Computed values

When ZrIrNiSn in R3m (-2.4% uniaxial strain along [11-20]) is calculated with vdW-DF-cx, the DOS within ~0.2 eV of EF is 0.680 states/eV per atom and the Fermi velocity averaged over the Fermi surface is 3.440 10⁵ m/s. When Na2CdMnCl6 in R3 is calculated with LDA (remark: doubtful), the hole effective mass (harmonic mean over directions) is 1.389 mₑ. When MgGa6Al in P4/mmm (at 5 GPa) is calculated with LDA, the DOS within ~0.2 eV of EF is 0.354 states/eV per atom. When HfMoSi in P-62m is calculated with PBEsol+DMFT, the highest long-lived on-site d-electron moment in the paramagnetic (PM) phase is 0.254 μB, the maximum short-time (τ = 0) d-shell moment is 1.756 μB and the quasiparticle mass renormalisation is 1.134. We ran rev-vdW-DF2 on Mn2CoS2O4 in Cm (remark: doubtful) and found that its degree of spin polarisation around EF is 70.02 %. We ran GGA-PBEsol on double perovskite Ba2CdOsO6 and found that its V/N is 14.2 Å^3/atom. When La2AgGa in Fm-3m is calculated with SG4, the formation energy from the elements is -0.39 eV/atom. We ran HSE on GeHfO3 in Pm-3m (at 6 GPa) and found that its lattice constant a is 4.034 Å, its theoretical density is 7.568 g/cm^3, its ⟨dNN⟩ is 2.184 Å, its shortest bond length from Ge to its first coordination sphere is 2.852 Å, its maximum first-shell bond length around germanium is 2.852 Å and its relative volume change is -3.054 %. When Ba4Sr3MgSn4 in Pm is calculated with MGGAC, the hole effective mass (harmonic mean over directions) is 1.673 mₑ. When tungsten diselenide in P-6m2 is calculated with LDA, the electron effective mass is 0.50 mₑ. When Ru4CoNi3 in Imm2 (at 20 GPa) is calculated with PET-OMat-S (machine-learned potential), the V/N is 11.6 Å^3/atom. We ran r²SCAN on Ti4MoGeSi2 in Cmcm and found that its theoretical density is 5.777 g/cm^3, its ⟨dNN⟩ is 2.735 Å, its lattice constant a is 5.648 Å, its b-axis lattice constant is 15.03 Å and its unit-cell edge length c is 5.639 Å.